Calculated properties

amorphous In-Ga-O with In:Ga = 2:1, O atom (bonded to 3 In and 1 Ga; 2.53 Å from the defect) at an O vacancy holding one H (charge +1; as H on metal; the missing O was bonded to 4 In; nearest metals In at 2.0 Å, In at 2.3 Å, In at 2.4 Å, In at 2.5 Å and In at 3.3 Å)
functional: DFT (r2SCAN)
remark: not checked against measurements; a learned potential made the glass; includes a lasting rearrangement of the glass; without the cell's charged background, about 0.2 eV higher per unit of positive charge; with the core hole its sign may differ
initial-state O 1s binding-energy shift (relative to its element's mean in the defect-free film): 0.56 eV
initial-state O 1s binding-energy shift (relative to the same atom without the defect): 0.18 eV

amorphous phase of In-Ga-Zn-O with 3:1:1 cation stoichiometry, O atom (bonded to 1 In and 2 Ga; 3.95 Å from the defect) at an O vacancy with one H 2.2 Å away (charge -1; as H on metal; the missing O was bonded to 4 In; the metals nearest to the vacant site are In at 1.8 Å, In at 2.0 Å, In at 2.4 Å, In at 2.6 Å and In at 3.7 Å)
functional: DFT (r2SCAN)
remark: not checked against measurements; a learned potential made the glass; it may ionize in a larger cell; metals trap two of the electrons, and in HSE06 such forms are almost never as stable as charge +1; without the cell's charged background, about 0.2 eV higher per unit of positive charge; with the core hole its sign may differ
initial-state O 1s binding-energy shift (relative to its element's mean in the defect-free film): -0.05 eV
initial-state O 1s binding-energy shift (relative to the same atom without the defect): -0.08 eV

amorphous Ga-Zn-O with Ga:Zn = 1:2, O atom (bonded to 1 Ga and 3 Zn; 3.95 Å from the defect) at interstitial H (charge +1; as a hydroxyl; nearest metals Zn at 2.2 Å, Ga at 2.5 Å, Zn at 2.5 Å, Zn at 2.9 Å and Ga at 3.0 Å)
functional: DFT (r2SCAN)
remark: not checked against measurements; a learned potential made the glass; without the cell's charged background, about 0.2 eV higher per unit of positive charge; with the core hole its sign may differ
initial-state O 1s binding-energy shift (relative to its element's mean in the defect-free film): 0.71 eV
initial-state O 1s binding-energy shift (relative to the same atom without the defect): 0.03 eV

amorphous Ga-Zn-O with Ga:Zn = 1:1, O atom (bonded to 3 Zn; 3.55 Å from the defect) at interstitial H (charge -1; as a hydroxyl; nearest metals Zn at 2.4 Å, Zn at 2.4 Å, Zn at 2.6 Å, Zn at 2.7 Å and Zn at 3.2 Å)
functional: DFT (r2SCAN)
remark: not checked against measurements; a learned potential made the glass; metals trap two of the electrons; includes a lasting rearrangement of the glass; without the cell's charged background, about 0.2 eV higher per unit of positive charge; with the core hole its sign may differ
initial-state O 1s binding-energy shift (relative to its element's mean in the defect-free film): -0.72 eV
initial-state O 1s binding-energy shift (relative to the same atom without the defect): 0.07 eV

amorphous In-Zn-O with In:Zn = 1:2, O atom (bonded to 1 In and 3 Zn; 2.30 Å from the defect) at interstitial H (charge -1; as H on metal; nearest metals In at 1.8 Å, Zn at 1.9 Å, Zn at 2.1 Å, In at 2.9 Å and In at 2.9 Å)
functional: DFT (r2SCAN)
remark: not checked against measurements; a learned potential made the glass; usually not the lowest form at this charge; without the cell's charged background, about 0.2 eV higher per unit of positive charge; with the core hole its sign may differ
initial-state O 1s binding-energy shift (relative to its element's mean in the defect-free film): -0.16 eV
initial-state O 1s binding-energy shift (relative to the same atom without the defect): -0.13 eV

amorphous phase of In-Ga-Zn-O with 1:2:1 cation stoichiometry, O atom (bonded to 1 In, 1 Ga and 1 Zn; 2.78 Å from the defect) at interstitial H (charge -1; as H on metal; nearest metals Ga at 1.6 Å, Zn at 2.6 Å, Ga at 2.8 Å, Zn at 2.9 Å and In at 3.0 Å)
functional: DFT (r2SCAN)
remark: not checked against measurements; a learned potential made the glass; usually not the lowest form at this charge; includes a lasting rearrangement of the glass; without the cell's charged background, about 0.2 eV higher per unit of positive charge; with the core hole its sign may differ
initial-state O 1s binding-energy shift (relative to its element's mean in the defect-free film): -0.14 eV
initial-state O 1s binding-energy shift (relative to the same atom without the defect): -0.15 eV

amorphous Ga-Zn-O with Ga:Zn = 5:1, O atom (bonded to 3 Ga; 3.00 Å from the defect) at an O vacancy with one H 4.0 Å away (charge +1; as H on metal; the missing O was bonded to 3 Ga; the metals nearest to the vacant site are Ga at 1.7 Å, Ga at 2.1 Å, Ga at 2.4 Å, Ga at 3.0 Å and Ga at 3.4 Å)
functional: DFT (r2SCAN)
remark: not checked against measurements; a learned potential made the glass; includes a lasting rearrangement of the glass; without the cell's charged background, about 0.2 eV higher per unit of positive charge; with the core hole its sign may differ
initial-state O 1s binding-energy shift (relative to its element's mean in the defect-free film): -0.43 eV
initial-state O 1s binding-energy shift (relative to the same atom without the defect): 0.27 eV

amorphous phase of In-Ga-Zn-O with 2:1:1 cation stoichiometry, O atom (bonded to 2 In, 1 Ga and 1 Zn; 2.54 Å from the defect) at an O vacancy (charge 0; the missing O was bonded to 1 In and 2 Ga; nearest metals In at 1.6 Å, Ga at 1.7 Å, Ga at 2.2 Å, Zn at 3.4 Å and Zn at 3.5 Å)
functional: DFT (r2SCAN)
remark: not checked against measurements; a learned potential made the glass; with the core hole its sign may differ
initial-state O 1s binding-energy shift (relative to its element's mean in the defect-free film): 0.17 eV
initial-state O 1s binding-energy shift (relative to the same atom without the defect): 0.09 eV

amorphous In-Ga-Zn oxide (In:Ga:Zn = 5:1:3), O atom (bonded to 2 In and 2 Zn; 2.97 Å from the defect) at an O vacancy (charge +2; the missing O was bonded to 1 In, 1 Ga and 1 Zn; nearest metals Ga at 1.8 Å, Zn at 2.1 Å, In at 2.4 Å, Zn at 3.3 Å and In at 3.4 Å)
functional: DFT (r2SCAN)
remark: not checked against measurements; a learned potential made the glass; without the cell's charged background, about 0.2 eV higher per unit of positive charge; with the core hole its sign may differ
initial-state O 1s binding-energy shift (relative to its element's mean in the defect-free film): -0.07 eV
initial-state O 1s binding-energy shift (relative to the same atom without the defect): 0.05 eV

amorphous Ga-Zn-O with Ga:Zn = 1:5, O atom (bonded to 1 Ga and 2 Zn; 2.65 Å from the defect) at an O vacancy holding one H (charge +1; as H on metal; the missing O was bonded to 1 Ga and 3 Zn; nearest metals Zn at 1.7 Å, Zn at 2.1 Å, Zn at 2.2 Å, Ga at 3.0 Å and Zn at 3.4 Å)
functional: DFT (r2SCAN)
remark: not checked against measurements; a learned potential made the glass; without the cell's charged background, about 0.2 eV higher per unit of positive charge; with the core hole its sign may differ
initial-state O 1s binding-energy shift (relative to its element's mean in the defect-free film): -0.09 eV
initial-state O 1s binding-energy shift (relative to the same atom without the defect): 0.30 eV

amorphous phase of In-Ga-Zn-O with 5:1:6 cation stoichiometry, O atom (bonded to 2 In and 2 Zn; 3.03 Å from the defect) at an O vacancy (charge 0; the missing O was bonded to 4 Zn; nearest metals Zn at 1.5 Å, Zn at 1.6 Å, Zn at 1.7 Å, Zn at 2.9 Å and Zn at 3.2 Å)
functional: DFT (r2SCAN)
remark: not checked against measurements; a learned potential made the glass; with the core hole its sign may differ
initial-state O 1s binding-energy shift (relative to its element's mean in the defect-free film): 0.04 eV
initial-state O 1s binding-energy shift (relative to the same atom without the defect): -0.04 eV

amorphous In-Ga-Zn oxide (In:Ga:Zn = 2:1:3), O atom (bonded to 2 Ga and 2 Zn; 3.98 Å from the defect) at an O vacancy holding one H (charge +1; as H on metal; the missing O was bonded to 1 In, 1 Ga and 1 Zn; nearest metals Zn at 1.9 Å, In at 2.2 Å, In at 3.0 Å, Zn at 3.1 Å and Zn at 3.1 Å)
functional: DFT (r2SCAN)
remark: not checked against measurements; a learned potential made the glass; includes a lasting rearrangement of the glass; without the cell's charged background, about 0.2 eV higher per unit of positive charge; with the core hole its sign may differ
initial-state O 1s binding-energy shift (relative to its element's mean in the defect-free film): -0.18 eV
initial-state O 1s binding-energy shift (relative to the same atom without the defect): 0.34 eV

amorphous In-Ga-Zn oxide (In:Ga:Zn = 10:1:1), O atom (neighbours In at 2.06 Å (which has 5 O), In at 2.09 Å (6 O), In at 2.09 Å (6 O); 2.95 Å from the defect) at an O vacancy (charge 0; the missing O was bonded to 4 In; nearest metals In at 1.7 Å, In at 2.0 Å, In at 2.5 Å, In at 2.9 Å and Zn at 3.7 Å)
functional: DFT (r2SCAN)
remark: not checked against measurements; a learned potential made the glass; with the core hole its sign may differ
initial-state O 1s binding-energy shift (relative to its element's mean in the defect-free film): -0.04 eV
initial-state O 1s binding-energy shift (relative to the same atom without the defect): 0.23 eV

amorphous In-Zn-O with In:Zn = 1:1, O atom (bonded to 3 In and 1 Zn; 3.70 Å from the defect) at interstitial H (charge -1; as a hydroxyl; nearest metals In at 2.5 Å, In at 2.7 Å, In at 2.8 Å, In at 2.8 Å and In at 3.1 Å)
functional: DFT (r2SCAN)
remark: not checked against measurements; a learned potential made the glass; it may ionize in a larger cell; metals trap two of the electrons, and in HSE06 such forms are almost never as stable as charge +1; without the cell's charged background, about 0.2 eV higher per unit of positive charge; with the core hole its sign may differ
initial-state O 1s binding-energy shift (relative to its element's mean in the defect-free film): 0.10 eV
initial-state O 1s binding-energy shift (relative to the same atom without the defect): -0.08 eV

amorphous In-Ga-O with In:Ga = 1:1, O atom (bonded to 2 In and 1 Ga; 2.86 Å from the defect) at an O vacancy holding one H (charge +1; as H on metal; the missing O was bonded to 2 In and 2 Ga; nearest metals Ga at 2.1 Å, In at 2.2 Å, Ga at 2.4 Å, In at 2.9 Å and In at 3.4 Å)
functional: DFT (r2SCAN)
remark: not checked against measurements; a learned potential made the glass; the structure isn't a minimum in HSE06; without the cell's charged background, about 0.2 eV higher per unit of positive charge; with the core hole its sign may differ
initial-state O 1s binding-energy shift (relative to its element's mean in the defect-free film): -0.34 eV
initial-state O 1s binding-energy shift (relative to the same atom without the defect): 0.50 eV

Ga2O3 (amorphous), O atom (bonded to 3 Ga; 2.84 Å from the defect) at interstitial H (charge -1; as a hydroxyl; nearest metals Ga at 2.4 Å, Ga at 2.5 Å, Ga at 2.7 Å, Ga at 2.9 Å and Ga at 3.2 Å)
functional: DFT (r2SCAN)
remark: not checked against measurements; a learned potential made the glass; metals trap two of the electrons; includes a lasting rearrangement of the glass; without the cell's charged background, about 0.2 eV higher per unit of positive charge; with the core hole its sign may differ
initial-state O 1s binding-energy shift (relative to its element's mean in the defect-free film): 0.20 eV
initial-state O 1s binding-energy shift (relative to the same atom without the defect): 0.05 eV